First-principles data

* AlSiP$_3$ (space group Pnma): DFT (r2SCAN) conduction-band effective mass 0.31 m_e
* Na$_2$CdZnP$_2$ (space group P2$_1$/m): DFT (r2SCAN) conduction-band effective mass 0.12 m_e
* lead cyanamide (PbCN$_2$) (space group P2$_1$/m): r2SCAN+rVV10 conduction-band effective mass 0.42 m_e
* LiBa$_2$CuAs$_2$ (space group Pmma): DFT (r2SCAN) conduction-band effective mass 0.46 m_e
* Hg6Si2O7 (space group C2/m): DFT (r2SCAN) conduction-band effective mass 0.88 m_e
* SrMg$_5$Sb$_2$As$_2$ (space group P$\bar{3}$m1): r2SCAN, without spin-orbit coupling conduction-band effective mass 0.37 m_e
* SbAsO$_4$ (space group P2$_1$/m): DFT (r2SCAN) conduction-band effective mass 0.92 m_e
* KMn$_2$PSe (space group I4mm): r2SCAN+rVV10 conduction-band effective mass 1.63 m_e
* AlGeTe (space group R$\bar{3}$m): r2SCAN+D4 conduction-band effective mass 0.10 m_e
* ZnBe$_2$I$_4$Br$_2$ (space group P4$_2$/m): r2SCAN+rVV10 conduction-band effective mass 0.89 m_e
* ilmenite-type TlSbO3 (space group R-3): r2SCAN+rVV10 conduction-band effective mass 1.72 m_e
* beta-tellurium trioxide: r2SCAN+rVV10 conduction-band effective mass 0.52 m_e
* K$_2$SrCdSb$_2$ (space group Pmc2$_1$): r2SCAN+rVV10 conduction-band effective mass 0.15 m_e
* calcium scandate (CaSc$_2$O$_4$) (space group Fd$\bar{3}$m): DFT (r2SCAN) conduction-band effective mass 0.93 m_e
* CsSn$_2$IBr$_4$ (space group I4/mcm): r2SCAN+rVV10 conduction-band effective mass 0.27 m_e
* Cs$_2$Cd$_2$IBr$_5$ (space group I422): r2SCAN+rVV10 conduction-band effective mass 0.24 m_e
* LiLa$_2$FeO$_6$ (space group R$\bar{3}$): DFT (r2SCAN) conduction-band effective mass 3.07 m_e
* Pb$_2$TeI$_2$ (space group P$\bar{3}$m1), carriers: electrons: HSE06 with spin-orbit coupling where it matters conduction-band effective mass 0.21 m_e
* OsSbS (space group P21/c): DFT (r2SCAN) conduction-band effective mass 1.41 m_e
* thallium orthosilicate (Tl$_4$SiO$_4$) (space group I4$_1$/a): DFT (r2SCAN) conduction-band effective mass 0.57 m_e
* 3R-zirconium dichloride (space group R3m): r2SCAN+rVV10 conduction-band effective mass 0.86 m_e
* thallium hafnium chloride (Tl$_2$HfCl$_6$) (space group Fm$\bar{3}$m): r2SCAN+rVV10 conduction-band effective mass 2.13 m_e
* AuI (space group Cmme): r2SCAN+rVV10 conduction-band effective mass 0.45 m_e
* CsSn$_2$Br$_5$ (space group I4/mcm): DFT (r2SCAN) conduction-band effective mass 0.46 m_e
* LaAgTi$_2$O$_6$ (space group Fm$\bar{3}$m): DFT (r2SCAN) conduction-band effective mass 0.73 m_e
* Hg$_4$B$_6$O$_{13}$ (space group I$\bar{4}$3m): DFT (r2SCAN) conduction-band effective mass 0.55 m_e
* α-sodium antimony disulfide: DFT (r2SCAN) conduction-band effective mass 0.46 m_e
* AlGeTe$_3$ (space group P$\bar{3}$1m): r2SCAN+D4 conduction-band effective mass 0.37 m_e
* NaSrSb (space group Pnma): r2SCAN+rVV10 conduction-band effective mass 0.57 m_e
* InSn$_2$I$_5$ (space group I4/mcm): DFT (r2SCAN) conduction-band effective mass 0.32 m_e
* CaMg$_5$SbAs$_3$ (space group P3m1): DFT (r2SCAN) conduction-band effective mass 0.38 m_e
* Tl$_2$FeIF$_4$ (space group P4/mmm): DFT (r2SCAN) (remark: or more) conduction-band effective mass 50.00 m_e